Calculated properties

With HSE06, we obtain for the zirconium niobium nitride ZrNbN2 (space group C2/m) an atomic volume of 11.2 Å³/atom. Calculations on Al5As2Sb3 (space group R-3m) with r²SCAN yield a frequency of the lowest Γ-point optical mode (negative values denote imaginary frequencies) of 46.05 cm-1.